amorphous phase of TeO2, reaction Te-O + H2O → Te-OH + H-O of one molecule with one Te-O bond, state: before adding the molecule, site: one bond picked for low ETS, r = 2.13 Å, attacked Te coordination: 4 O, leaving O coordination: 2 Te at 112° to the bond
functional: r2SCAN+rVV10
remark: a learned potential made the glass
QTAIM charge of the attacked Te center: 2.31 e
q_Bader(leaving O): -1.16 e